First-principles data

eta-Ti3N2 (No. 166)
functional: mBEEF
DOS near EF (about ±0.4 eV): 0.445 states/eV per atom

MnAu3 (I4/mmm)
functional: DFT (PBEsol)
unit-cell edge length a: 4.012 Å
unit-cell parameter c: 8.103 Å
crystallographic density Dx: 16.45 g/cm3
mean distance to the closest neighbouring atom: 2.837 Å
minimum interatomic distance: 2.837 Å

Ti6Co5Cu (No. 71), (001) slab, 6.3 Å thin film
functional: DFT (PBEsol)
DOS near EF (about ±0.2 eV): 0.916 states/eV per atom
largest atomic spin magnetic moment: 0.000 μ_B

Hf3Nb3Pd4Al6 (Amm2)
functional: r2SCAN+SOC
calculated energy band gap: 0.00 eV

NbSn3S8, Ta-for-Nb substitution (Ta_Nb) in a sheet, on 1 of 4 sublattice sites
functional: HSE06 hybrid DFT
calculated maximum gap around the Fermi energy: 0.565 eV

RuIrO4 (No. 65)
functional: DFT (PBEsol)
DOS near EF (about ±0.4 eV): 0.492 states/eV per atom

copper zinc silicon sulfide (No. 31), Nb-for-Si substitution (Nb_Si), on 1 of 4 sublattice sites
functional: HSE06 hybrid DFT
unit-cell edge length a: 7.448 Å
b lattice parameter: 6.498 Å
unit-cell parameter c: 6.184 Å
mean dopant-site bond length (CN = 4): 2.339 Å
change in average atomic volume: 2.067 %

SrIrNiZn (No. 160), neutral interstitial Ni (Ni_i), 32-atom cell, chemical potentials of the pure elements
functional: r2SCAN+rVV10
E_form: 1.39 eV

Sc2AlNbO7 (No. 8), (010) slab, 13.3 Å thin film
functional: HSEsol
ionisation energy: 7.36 eV

Sc4Al3N7 (No. 160)
functional: DFT (PBEsol)
GH: 162.5 GPa
polycrystalline Young's modulus (Hill): 394.2 GPa
C11: 460.5 GPa
C12: 126.9 GPa

Y2MnSi2 (C2/m), neutral Si-on-Mn antisite, 30-atom cell, from the pure elements
functional: DFT (PBEsol)
E_form: 0.31 eV

Hf2Ta2AlC3 (P63/mmc)
functional: DFT (PBEsol)
C33: 383.1 GPa
C44: 173.9 GPa
Poisson's ratio νH in the Hill approximation: 0.203

Ti4GaGeN2 (No. 187), Sn-for-Ga substitution (Sn_Ga), on 1 of 4 sublattice sites
functional: r2SCAN meta-GGA
unit-cell edge length a: 3.015 Å
unit-cell parameter c: 13.18 Å
mean dopant-site bond length (CN = 12): 2.921 Å
change in average atomic volume: 1.287 %

Nb2Rh (No. 140)
functional: DFT (PBEsol)
calculated energy band gap: 0.00 eV

In3SnBi (No. 2), Pb-for-Sn substitution (Pb_Sn), on 1 of 6 sublattice sites
functional: DFT (PBEsol)
energy of substitution: 0.02 eV

Cr2Ta2C3 (No. 12), (001) slab, 9.7 Å thin film
functional: BEEF-vdW
remark: doubtful: it includes the strain energy of another functional's geometry
γ_surf: 2.30 J/m^2

Nb2Cu, thin (001)-oriented layer, with a thickness of about 9 Å
functional: r2SCAN meta-GGA
DOS near EF (about ±0.2 eV): 0.975 states/eV per atom

sodium hexafluoroiridate(IV) (No. 162), neutral interstitial Ir (Ir_i), supercell of 27 atoms
functional: DFT-LDA
net μ_spin per cell: 0.000 μ_B
largest atomic spin magnetic moment: 0.000 μ_B

Pd2Ni (I4/mmm), neutral H interstitial, 27-atom cell
functional: r2SCAN+rVV10
remark: doubtful: the cells may be in different spin or electronic states, so their differences needn't come from the stated change
DOS near EF (about ±0.4 eV): 0.833 states/eV per atom
spin polarization near EF: -59.36 %
largest atomic spin magnetic moment: 1.128 μ_B

CrFe4Rh (No. 216), neutral Rh vacancy (V_Rh), 24-atom cell, chemical potentials of the pure elements
functional: HSE06 hybrid DFT
remark: doubtful: it includes the strain energy of another functional's geometry
E_form: 4.34 eV

sodium monophosphide (No. 19), (001) slab, 5.0 Å thin film
functional: DFT (PBEsol)
γ_surf: 0.33 J/m^2

Ca2PtAu (No. 225), neutral Au antisite on the Pt site (Au_Pt), supercell of 32 atoms
functional: DFT (PBEsol)
DOS near EF (about ±0.4 eV): 0.466 states/eV per atom

In2Ga4Te5Se (No. 8), two-dimensional (2D) nanosheet, N = 2 layers
functional: mTASK
calculated direct band gap: 2.116 eV

AgCrTe2 (No. 166), (11-20) slab, 3.9 Å thin film
functional: r2SCAN meta-GGA
γ_surf: 0.37 J/m^2

Ta2NbAl9 (No. 139), Pb-for-Al substitution (Pb_Al) (site 4 of 4), on 1 of 36 sublattice sites
functional: DFT (PBEsol)
DOS near EF (about ±0.4 eV): 0.195 states/eV per atom

ZrNbCN (No. 156), Hf-for-Zr substitution (Hf_Zr) (site 3 of 3), with 16.7% hafnium
functional: r2SCAN meta-GGA
DOS near EF (about ±0.4 eV): 0.259 states/eV per atom

manganese carbonate (No. 13)
functional: r2SCAN meta-GGA
remark: not the ground state
calculated energy band gap: 2.91 eV

RuCo2Ni2 (C2/m)
functional: HISS
calculated energy band gap: 0.00 eV

SrPb2V2O8 (No. 166)
functional: DFT (PBEsol)
E_form: -2.27 eV per atom

Ti4Ga5Sn (No. 83), (110) slab, 17.9 Å thin film
functional: HSEsol
work function: 3.63 eV

KNa2GaH6 (No. 225)
functional: HSE12s
mean atomic volume: 14.4 Å^3/atom

Co2AuSn4 (No. 166)
functional: SCAN+rVV10
DOS near EF (about ±0.2 eV): 0.482 states/eV per atom